First-principles data

| Formula | Symmetry | System | Theory | Remark | Formation enthalpy [eV per atom] |
|---|---|---|---|---|---|
| gadolinium phosphide | No. 225 | - | r²SCAN | - | -1.78 |
| Cd3Mg2SeTe4 | No. 160 | - | r²SCAN | - | -0.80 |
| CrW7B8 | C2 | - | r²SCAN | - | -0.37 |
| Pt3RhNi2Al6 | I4mm | - | r²SCAN | - | -0.91 |
| Au2C3S3 | P-1 | - | r²SCAN | doubtful: it includes the strain energy of another functional's geometry | 0.07 |
| HfTi3Se8 (hafnium titanium selenide) | No. 164 | - | PET-OMAD-S (machine-learned potential) | doubtful: it includes the strain energy of another functional's geometry | -1.17 |
| ScI3 | R-3 | sheet, 1 layer | r2SCAN+D3(BJ) | - | -1.66 |
| intermetallic Mg2PdAu6 | No. 12 | - | LDA | doubtful: it includes the strain energy of another functional's geometry | -0.40 |